[AM05] VMoSi2Ge2 (Aem2): mean density of states in a window of roughly ±0.4 eV centred on EF = 0.339 states/eV per atom